formula, system, functional, remark, length of the shortest gallium–nitrogen bond [Å], Ga-N bond length (max) [Å], Ga(surface)-O(adsorbate) bond distance [Å]
clean GaN(10-10) surface, "surface Ga atom (bonded to 3 N, and to O of the adsorbate; level with the adsorbate-free surface's top heavy atom) beside intact adsorbed EtOH, surface coverage 1.01 nm⁻²", r2SCAN+rVV10, "at best metastable, as a reacted form is lower", 1.85, 1.96, 1.98